Computed values

crystal & system & functional & remark & result \\
\hline
a free-standing (001) film of 10 cation layers cut from rutile (P42/mnm) GeO2 & 2×2 cell, with 8 H2O taken up on each face per 78 Å² cell & r²SCAN+rVV10 & not checked against measurements & effective coordination number in cation layer 1 from the surface, averaged over both faces 6.0; effective coordination number in cation layer 2 from the surface, averaged over both faces 6.0; effective coordination number in cation layer 3 from the surface, averaged over both faces 6.0; effective coordination number in cation layer 4 from the surface, averaged over both faces 6.0; effective coordination number in cation layer 5 from the surface, averaged over both faces 6.0 \\
substrate-free film of 6 cation layers cut parallel to (0001) from a wurtzite-type ZnO crystal (P63mc) & 2×2 periodicity, ion pairs adsorbed at 1 per 36 Å², NH2⁻ on the positive side and H⁺ on the negative side & r²SCAN+rVV10 & not checked against measurements & ECoN in cation layer 1 (numbered from the positive face of the polarization) 3.5; ECoN in cation layer 2 (numbered from the positive face of the polarization) 3.8; ECoN in cation layer 3 (numbered from the positive face of the polarization) 3.8; ECoN in cation layer 4 (numbered from the positive face of the polarization) 3.8; ECoN in cation layer 5 (numbered from the positive face of the polarization) 3.8; ECoN in cation layer 6 (numbered from the positive face of the polarization) 3.7 \\
vacuum-separated Hf0.5Zr0.5O2 (100) slab containing 6 cation planes and constructed from the nonpolar orthorhombic structure (space group Pbcn) & indexed with a = 4.9 Å, b = 5.7 Å, c = 5.2 Å, alternating Hf/Zr planes, -3% in-plane biaxial strain, unpassivated & r²SCAN+rVV10 & not checked against measurements; it may have no barrier to the lower form; only metastable & eff. coordination no., cation layer 1 from the higher-vacuum-level side 4.9; eff. coordination no., cation layer 2 from the higher-vacuum-level side 6.3; eff. coordination no., cation layer 3 from the higher-vacuum-level side 5.6; eff. coordination no., cation layer 4 from the higher-vacuum-level side 5.9; eff. coordination no., cation layer 5 from the higher-vacuum-level side 6.6; eff. coordination no., cation layer 6 from the higher-vacuum-level side 5.0 \\